First-principles data

bare IrO₂(110) surface, recoil ejection of O from the surface, O recoil perpendicular to and away from the surface, outermost site, 2 O–Ir surface bonds, cell area 1.20 nm², 0 K
functional: RPBE on r2SCAN geometries
remark: not checked against measurements
frozen-atom removal energy (to take neutral O far away with every atom frozen): 5.28 eV

rearranged form of amorphous HfO2 with F, then modified (O replaced by 2 F: 5.0 per nm²), recoil ejection of HfF5 from the surface, HfF₅ kicked as a unit along the outward surface normal, shared ligands included, bound by 2 Hf-F and 4 F-Hf bonds, Hf 1.82 Å below the topmost atom, 1.19 nm² supercell, T = 0 K
functional: HSE06 on r2SCAN geometries
remark: not checked against measurements; a learned potential made the glass
frozen-atom removal energy (to take neutral HfF5 far away with every atom frozen): 14.44 eV